DFT results

MgGa<sub>2</sub>Al<sub>2</sub> in I4/mmm, No. 139, neutral Al antisite on the Mg site (Al<sub>Mg</sub>), 45 atoms per supercell | v2-sregTM (remark: doubtful) | electronic density of states near the Fermi level (within about 0.4 eV): 0.293 states/eV per atom
Zr4CuAs in P4/mcc, Au substituting for Cu, 1 in 4 | DFT (PBEsol) | electronic density of states near the Fermi level (within about 0.4 eV): 0.863 states/eV per atom
Mg<sub>2</sub>Cu<sub>3</sub>P in P6<sub>3</sub>/mmc, No. 194, Au at the Mg position (Au<sub>Mg</sub>), 1 out of 12 | DFT-LDA | electronic density of states near the Fermi level (within about 0.4 eV): 0.227 states/eV per atom
Cu9Al4 in P-43m, neutral Cu vacancy (site 4 of 6), 52-atom cell | hybrid DFT (HSE06) | electronic density of states near the Fermi level (within about 0.4 eV): 0.164 states/eV per atom